At the DFT (r2SCAN) level, a (001)-oriented surface of Zn3Y (space group Pnma) (d_slab = 9.9 Å) shows a surface energy γ of 1.3 J m⁻².

At the DFT (PBEsol) level, TlLaSeTe (space group R3m) shows an electron effective mass of 0.92 m_0.

According to DFT (PBEsol), a (10-10)-oriented surface of Sn6AuPt2 (space group P-31m) (d_slab = 5.8 Å) has an electron work function of 4.3 eV.

At the DFT (PBEsol) level, a neutral N monovacancy (next to 4 Hf, 1 Ti and 1 Zr) in Ti2Zr3Hf3N8 (space group Cm) (relative to the pure elements, supercell of 48 atoms) shows a formation energy E_f of 3.4 eV.

At the r2SCAN+rVV10 level, a (010)-oriented surface of Sn4AgAuNi2 (space group C2/m) (d_slab = 4.1 Å) shows a calculated band gap of 0.0 eV.

At the mBEEF level, a neutral Si monovacancy (site 1 of 8) in SnSi8C (space group Cm) (relative to the pure elements, supercell of 30 atoms) (remark: doubtful: it includes the strain energy of another functional's geometry) shows a formation energy E_f of 1.1 eV.

At the PBEsol+DMFT level, W3VCN3 (space group P3m1) shows a largest persistent d-electron local moment in the paramagnet of 0.113 μ_B and a highest instantaneous on-site magnetic moment of the d electrons of 1.727 μ_B.

At the AM05 level, a (100)-oriented surface of PdRb2H4 (space group P4_2/mnm) (d_slab = 14.5 Å) shows a calculated direct band gap of 3.148 eV.

According to PBEsol+D3(BJ), the neutral He interstitial in AgLaOSe (space group P4/nmm) (relative to the pure elements, supercell of 32 atoms) (remark: doubtful: it includes the strain energy of another functional's geometry) has a formation energy E_f of 0.9 eV.

According to DFT (PBEsol), ZnNi2Y3 (space group P4/mmm) has an average DOS within approximately ±0.4 eV of the Fermi level of 0.695 states/eV per atom.

According to DFT (r2SCAN), a neutral Ag interstitial in SrAgCuGe2 (space group I-4m2) (25-atom cell, from the pure elements) has a formation energy E_f of 1.7 eV.

According to BLYP, a Cr-for-vanadium substitution in V2HfSr3O9 (space group P-3m1) (1 in every 4 substituted) has an average DOS within approximately ±0.4 eV of the Fermi level of 0.230 states/eV per atom, a spin polarization around the Fermi energy of 30.04 %, a total magnetization of the cell of 4.737 μ_B and a maximum atom-resolved spin moment of 2.446 μ_B.

According to PBEsol+SOC, a N-for-O substitution (site 3 of 6) in AlInMg3O6 (space group R3m) (1 in every 18 substituted) has a total magnetization of the cell of 1 μ_B, a maximum atom-resolved spin moment of 0.495 μ_B and a largest single-atom μ_orb (magnitude) of 0.001 μ_B.

At the DFT (PBEsol) level, an Au-for-Co substitution in L12 Co3V (1 in every 24 substituted) shows an average DOS within approximately ±0.4 eV of the Fermi level of 0.980 states/eV per atom.

According to DFT (PBEsol), NiIr2Ti3Si3 (space group P-62m) has a volume per atom of 14 Å^3/atom.

According to DSH+SOC, a neutral Se interstitial in PbCd5Se6 (space group R3) (24-atom cell) has a calculated width of the largest electronic gap close to E_F of 1.613 eV and a calculated ε(lowest unoccupied) − ε(highest occupied) of 1.613 eV.

At the optB86b-vdW level, BiSc7Te2Se2 (space group P1) (dopants close together) shows an average DOS within approximately ±0.4 eV of the Fermi level of 0.907 states/eV per atom.

According to hybrid DFT (HSE06), the (101) surface of Hf3Zn2 (space group P4/mmm) (12.7 Å film) (remark: doubtful: it includes the strain energy of another functional's geometry) has a surface energy γ of 2.0 J m⁻².

At the hybrid DFT (HSE06) level, a (101)-oriented surface of Ca3Sr4 (space group I4/mmm) (d_slab = 9.1 Å) (remark: doubtful: it includes the strain energy of another functional's geometry) shows a surface energy γ of 0.4 J m⁻².

According to DFT (r2SCAN), Sb substituting for Te (site 3 of 4) in CsTe4 (space group P21/c) (1 in 32) has a cell parameter a of 8.158 Å, a lattice parameter b of 7.288 Å, a unit-cell edge length c of 14.18 Å, an average distance from the dopant site to its 5 nearest neighbors of 3.112 Å and a volume change per atom of -1.342 %.

At the optPBE-vdW level, a (010)-oriented surface of ZnCd5O6 (space group C2/m) (d_slab = 14.7 Å) shows an electron work function of 4.9 eV.

According to DFT (PBEsol), NbTiZrN3 (space group C2/c) has a lowest optical phonon frequency at Γ (imaginary shown as negative) of -74.53 1/cm.

According to hybrid DFT (HSE06), N substituting for O (site 6 of 7) in PbZr3O7 (space group P21/m) (1 in 28) (remark: doubtful: a hybrid seldom loses a moment, so this one has probably kept a false state from its start) has a calculated width of the largest electronic gap close to E_F of 3.936 eV, a calculated ε(lowest unoccupied) − ε(highest occupied) of 0.000 eV, a total magnetization of the cell of 0.000 μ_B and a maximum atom-resolved spin moment of 0.000 μ_B.

At the DD-r2SCANH level, S substituting for Br (next to 2 Tl) in Cs2Tl3Br5 (space group C2/m) (1 in 15) shows a calculated ε(lowest unoccupied) − ε(highest occupied) of 2.669 eV, a total magnetization of the cell of 1 μ_B and a maximum atom-resolved spin moment of 0.362 μ_B.

At the rev-vdW-DF2 level, Sn4Ir (space group P4/nbm) (remark: doubtful: it includes the strain energy of another functional's geometry) shows a formation enthalpy of -0.2 eV atom⁻¹.

At the r2SCAN+rVV10 level, a neutral Se-on-Ag antisite (site 2 of 3) in SnAg5Se6 (space group C2/m) (36 atoms per supercell) shows an average DOS within approximately ±0.4 eV of the Fermi level of 0.374 states/eV per atom.

At the PET-OMat-S (machine-learned potential) level, a neutral N-on-As antisite (site 2 of 2) in GaAl2N2As (space group P3m1) (48-atom cell, from the pure elements) shows a formation energy E_f of -1.5 eV.

At the DFT (r2SCAN) level, the (110) surface of Mn2FePtNi2 (space group P4mm) (7.7 Å film) shows a net magnetic moment μ of 2.2 Bohr magnetons per atom.

At the DFT (LDA) level, the (100) surface of MnFeAl2 (space group I-4m2) (7.2 Å film) shows an electron work function of 4.7 eV.

According to PET-OMat-S (machine-learned potential), CuNiCoTi (space group P4mm) has a lowest optical phonon frequency at Γ (imaginary shown as negative) of 173.5 1/cm.

At the WC level, a (0001)-oriented surface of Ni2Co (space group P-3m1) (d_slab = 12.0 Å) shows an electron work function of 4.9 eV.

At the vdW-DF-C09 level, titanium monoantimonide (space group P2_13) shows an average DOS within approximately ±0.4 eV of the Fermi level of 0.625 states/eV per atom.